Computed values

Formula	Symmetry	Case	Theory	Remark	Result	measured
Al5As2PSb2	#8	tin dopant on an antimony site (SnSb) (site 1 of 2), 1 in every 6 substituted	HSE06	-	computed widest gap near the Fermi level 0.851 eV; computed gap between filled and empty levels 0.000 eV	-
Li2NbO6Ta	#146	-	PET-OMat-S (machine-learned potential)	-	volume 10.9 Å³/atom	-
B4MoNb	#191	hafnium dopant on a niobium site (HfNb), 1 in every 4 substituted	rev-vdW-DF2	-	density of states within about 0.4 eV of the Fermi level 0.375 states/eV per atom	-
(001) CaC2-type barium peroxide surface	-	6.9 Å thick film	PW91	-	ionization potential 4.19 eV	-
CaH2O2	#164	2D form, thickness of 2 layers	PBE+D3(BJ)	-	cleavage energy 0.51 J/m2	-
zirconium ditelluride	#164	at a (0001) biaxial strain of +1.5%	PBE+D3(BJ)	-	lattice constant a 3.934 Å; lattice constant c 6.467 Å	unstrained ZrTe2 (CdI2 type, P-3m1): a = 3.95 Å
NbS4W	-	neutral missing niobium atom (VNb) in a sheet, supercell size: 36 atoms	LDA	doubtful	density of states within about 0.4 eV of the Fermi level 0.510 states/eV per atom	-
(11-20) AlAs3Ga3P surface	#160	4.0 Å thick film	LDA	-	ionization potential 5.48 eV	-